Within MACE-MPA-0 (machine-learned potential), indium metal [I4/mmm, tetragonal] (remark: doubtful) is found to have a total-energy difference E − E_I-43m of -13.11 meV/atom.
NbH5 [I4/m] was studied in optB88-vdW (remark: doubtful: it includes the strain energy of another functional's geometry), where its formation energy from the elements equals 0.58 eV/atom.
Within r2SCAN meta-GGA, AgCu2Sn [P-6m2, hexagonal] ((0001) biaxial strain, ε = +1.6%) is found to have a density of states within about 0.2 eV of the Fermi energy of 0.399 states/eV per atom, an average band velocity magnitude at EF of 9.658 10⁵ m/s, an E_strain of 3.710 meV/atom and a mean biaxial stress (tension positive) of 2.087 GPa.
Within RPBE, Pb2SiGe3 [Cm] (+3.6% uniaxial strain along [001]) is found to have a density of states within about 0.2 eV of the Fermi energy of 0.111 states/eV per atom.